First-principles data

Within PBEsol, Hf2ScN (P63/mmc, no. 194) is found to have a C33 of 240.2 GPa, a C44 of 57.36 GPa, a Poisson's ratio (Hill) of 0.248, a polycrystalline longitudinal sound velocity of 4.771 km/s, a transverse sound velocity v_t of the polycrystalline aggregate of 2.761 km/s and a Debye characteristic temperature from elastic data of 353.3 K.
Rb2NaTa3O9 (P-3m1, no. 164) was studied in PBEsol, where its C33 equals 332.8 GPa, its C44 equals 149.7 GPa, its Poisson's ratio (Hill) equals 0.242, its polycrystalline longitudinal sound velocity equals 6.961 km/s, its transverse sound velocity v_t of the polycrystalline aggregate equals 4.061 km/s and its Debye characteristic temperature from elastic data equals 573.6 K.
Within r²SCAN, layered hexagonal MgMoN2 (P = 3 GPa) is found to have a C33 of 576.2 GPa, a C44 of 192.8 GPa, a Poisson's ratio (Hill) of 0.199, a polycrystalline longitudinal sound velocity of 9.320 km/s, a transverse sound velocity v_t of the polycrystalline aggregate of 5.715 km/s and a Debye characteristic temperature from elastic data of 885.4 K.
Within PBEsol, NaLiSe (P4/nmm, no. 129) is found to have a C33 of 55.58 GPa, a C44 of 20.44 GPa, a Poisson's ratio (Hill) of 0.233, a polycrystalline longitudinal sound velocity of 4.398 km/s, a transverse sound velocity v_t of the polycrystalline aggregate of 2.594 km/s and a Debye characteristic temperature from elastic data of 316.8 K.
Rb2CsNbO4 (I-42m, no. 121) was studied in PBEsol, where its C33 equals 26.49 GPa, its C44 equals 12.38 GPa, its Poisson's ratio (Hill) equals 0.381, its polycrystalline longitudinal sound velocity equals 3.130 km/s, its transverse sound velocity v_t of the polycrystalline aggregate equals 1.372 km/s and its Debye characteristic temperature from elastic data equals 158.8 K.
Rh2CuSi2 (P4/mbm, no. 127) was studied in PBEsol, where its C33 equals 402.8 GPa, its C44 equals 72.31 GPa, its Poisson's ratio (Hill) equals 0.359, its polycrystalline longitudinal sound velocity equals 6.082 km/s, its transverse sound velocity v_t of the polycrystalline aggregate equals 2.853 km/s and its Debye characteristic temperature from elastic data equals 407.1 K.
SrLa (P4/nmm) was studied in PBEsol, where its C33 equals 32.15 GPa, its C44 equals 14.33 GPa, its orientationally averaged unscreened plasma frequency equals 2.796 eV, its intraband plasma energy for polarisation parallel to the basal plane equals 3.267 eV, its Drude plasma energy ħω_p along the c axis equals 1.450 eV and its ρ_0λ averaged over transport directions equals 19.74 10⁻¹⁶ Ω m².
Within PBEsol, Ba3La (P4/mmm, no. 123) is found to have a C33 of 12.98 GPa, a C44 of 14.18 GPa, a Drude plasma energy ħω_p along the c axis of 2.707 eV, a ρ_0λ averaged over transport directions of 24.58 10⁻¹⁶ Ω m², a product of resistivity and electron mean free path in the ab plane of 24.70 10⁻¹⁶ Ω m² and a c-axis resistivity–mean free path product of 24.34 10⁻¹⁶ Ω m².